Simulation summary

With r²SCAN+rVV10, we obtain for CsLuS2 (R-3m) a theoretical VBM–CBM gap of 2.33 eV.
Calculations on Rb2PaTaSe6 (P6_3mc) with HSE06 yield a theoretical VBM–CBM gap of 0.38 eV.
Calculations on La2GeI2 (R-3m) with HSE06 yield a theoretical VBM–CBM gap of 0.71 eV.
With r²SCAN+U+rVV10, we obtain for BaCo2O3 (Imm2) a theoretical VBM–CBM gap of 2.08 eV.
With HSE06, we obtain for Cu2TiBr6 (C2/m) a theoretical VBM–CBM gap of 1.80 eV.
Calculations on CsCu2IBr2 (Cmcm) with HSE06 yield a theoretical VBM–CBM gap of 3.27 eV.
With r2SCAN, we obtain for Na6Fe(SO4)(OH)6 (R3) a theoretical VBM–CBM gap of 0.24 eV.
With HSE06+D3, we obtain for Hf2SeS5 (Pm) a theoretical VBM–CBM gap of 1.54 eV.
Calculations on CsAuCl4 (C2/c) with HSE06 yield a theoretical VBM–CBM gap of 3.02 eV.
Calculations on SrCO3 (P21/m) with HSE06 yield a theoretical VBM–CBM gap of 6.51 eV.
With r2SCAN, we obtain for AlF3 (R-3m) a theoretical VBM–CBM gap of 6.98 eV. Experiment gives AlF3 (R-3c) a band gap of 11.0 eV (approximate value).
Calculations on K2InBi (I4_1cd) with HSE06 yield a theoretical VBM–CBM gap of 0.67 eV.